{"compound": "Ni(iPr-amd)2 adsorbed on Ni/Si-terminated NiSi(111) precovered with 2.6 H per nm²", "system": "1.54 nm² cell, iPr-amd: N,N'-diisopropylacetamidinate", "method": "rev-vdW-DF2", "remark": "the surface itself rearranges; the layer rearranges into a higher form than its reference, and a lower one may exist", "net Bader charge on the adsorbate [e]": -1.10, "work function change on adsorption [eV]": -1.21, "highest harmonic wavenumber of the adsorbate [cm-1]": 3100}
{"compound": "gas-phase reaction e + SnCl₃(OSiH₃) → SiH₃O⁺ + SnCl₃⁻ + e (ion-pair formation, rearranged cation)", "method": "PBE0-D3(BJ)//ωB97X-D3(BJ)", "remark": "not checked against measurements", "thermochemical threshold energy at 0 K [eV]": 5.89}
{"compound": "tetragonal Ti-Al compound TiAl", "space_group": "P4/mmm, no. 123", "system": "O bound to the Al vacancy, O coordinated by 1 Al and 4 Ti, one Ti displaced from its lattice site onto the Al sublattice", "method": "r²SCAN+rVV10 on rescaled r²SCAN geometries", "remark": "not checked against measurements; run without spin, though r2SCAN would give the crystal moments", "binding energy of interstitial O to the vacancy (positive if they attract, without zero-point energy) [eV]": 1.47, "binding energy of interstitial O to the vacancy (positive if they attract, with zero-point energy from r2SCAN) [eV]": 1.48}
{"compound": "rutile GeO₂", "system": "vacant Ge site (Va_Ge), charge 0, spin 1, about Cs symmetry, nucleus: O with 1 O at 1.23 Å, part of the defect and with the most spin", "method": "r²SCAN on HSE06 geometries", "remark": "a lower, rearranged state exists; the state is in doubt; the ground state is unsure; in a test radical the isotropic part was over 25% off the all-electron value", "isotropic ¹⁷O hyperfine coupling a [MHz]": -79.6, "axial ¹⁷O hyperfine coupling b (A∥ = a + 2b) [MHz]": 55.4}
{"compound": "polar orthorhombic Pca2_1 phase of ZrO₂ with 12.5% of its cations replaced by Al plane by plane in adjacent planes normal to its a axis and 3.12% of its O sites vacant for charge compensation", "system": "at zero stress, Zr₂₈Al₄O₆₂ supercell without domain walls, tensor axes: 1 long axis, 3 along P (P = 0 in fluorite)", "method": "r²SCAN+rVV10", "remark": "not checked against measurements; the polar phase is strongly distorted", "elastic constant C11 [GPa]": 312, "elastic constant C22 [GPa]": 377, "elastic constant C33 [GPa]": 379, "elastic constant C23 [GPa]": 137, "elastic constant C13 [GPa]": 105, "elastic constant C12 [GPa]": 137}
{"compound": "fourth intermediate in the aqueous cleavage of the Si-N bond of Si(NH2)3-N(SiH3)2 (a cluster model of silicon nitride) by HF with acetic acid", "system": "3 further explicit waters, etchant at 1 mol/L, its parts already together, associative path; at this point: adduct", "method": "ωB97M-V/SMD//B3LYP-D4", "Si-N Wiberg bond order (bond to the leaving group)": 0.59, "intrinsic atomic orbital charge on the central Si [e]": 1.75, "intrinsic atomic orbital charge on the leaving N [e]": -1.32}
{"compound": "clean TiN(100)", "system": "reaction IiPr → C9H15N2* + H* (by C-H scission, on the surface's metal atoms; IiPr = 1,3-diisopropylimidazol-2-ylidene), lateral cell area: 1.16 nm²", "method": "optB88-vdW//r²SCAN+rVV10", "remark": "r2SCAN+rVV10 missed its lab check on barriers; crowded by its periodic images", "activation barrier (from the adsorbed state) [eV]": 1.72}
{"compound": "CHCCC + H⁻ channel of DEA to gaseous C₄H₂", "system": "parent molecule: butadiyne", "method": "B2GP-PLYP-D3(BJ)//ωB97X-D3(BJ)", "remark": "not checked against measurements", "thermochemical threshold energy at 0 K [eV]": 5.18}